Computed values

Task: estimate the r2SCAN result for K2SiF6 (P-3m1).
Answer: magnetization M 0.00 μB/atom

Task: estimate the r2SCAN+rVV10 result for calcium dichloride (CaCl2) (R-3m).
Answer: magnetization M 0.00 μB/atom

Q: What does r2SCAN+U give for VCsOF3 (Pbam) (remark: the magnetic order is undecided)?
A: The magnetization M is 0.17 μB/atom.

Q: What does r2SCAN give for V2TiGeSi (I4/mmm)?
A: The magnetization M is 0.00 μB/atom.

Q: What does r2SCAN+U give for MnCoF4 (Cmmm)?
A: The magnetization M is 0.33 μB/atom.

Q: What does r2SCAN give for Al3AuLa (I4mm)?
A: The magnetization M is 0.00 μB/atom.

Task: estimate the HSE06 result for FeCoCsO4 (I-4).
Answer: magnetization M 0.00 μB/atom

Q: What does r2SCAN give for Au2PtMn6 (Immm)?
A: The magnetization M is 0.00 μB/atom.

Task: estimate the r2SCAN result for europium(II) carbodiimide (EuCN2) (Pnma).
Answer: magnetization M 1.75 μB/atom

Q: What does HSEsol give for LiNaS (P4/nmm)?
A: The magnetization M is 0.00 μB/atom.

Task: estimate the r2SCAN result for TlPtK (Pnma).
Answer: magnetization M 0.00 μB/atom

Q: What does r2SCAN+rVV10 give for SnInLiTe4 (I-4)?
A: The magnetization M is 0.00 μB/atom.

Task: estimate the r2SCAN+U result for PdCoTl2F6 (P4/mmm).
Answer: magnetization M 0.00 μB/atom

Q: What does r2SCAN+U give for dicobalt trioxide (Co2O3) (R-3c)?
A: The magnetization M is 0.00 μB/atom.

Task: estimate the r2SCAN+rVV10 result for VCu2KSe4 (Ama2).
Answer: magnetization M 0.00 μB/atom

Task: estimate the r2SCAN result for CeB2C2 (Pbam).
Answer: magnetization M 0.00 μB/atom

Task: estimate the r2SCAN result for LaVO4 (P6222).
Answer: magnetization M 0.00 μB/atom

Task: estimate the r2SCAN+rVV10 result for NbTlO4 (C2/c).
Answer: magnetization M 0.00 μB/atom

Task: estimate the r2SCAN result for LiHCO3·H2O (P1).
Answer: magnetization M 0.00 μB/atom

Task: estimate the r2SCAN result for WRh6Pt2Zn (P2/m).
Answer: magnetization M 0.00 μB/atom

Q: What does r2SCAN give for Tl2Pd4SrRb (C2/c)?
A: The magnetization M is 0.00 μB/atom.

Q: What does r2SCAN+rVV10 give for Ag3HgCl6 (P21/c)?
A: The magnetization M is 0.00 μB/atom.

Task: estimate the PBE result for WMn2NiO6 (R3).
Answer: magnetization M 0.00 μB/atom

Q: What does r2SCAN give for Nb2Ba3O8 (C2/m)?
A: The magnetization M is 0.00 μB/atom.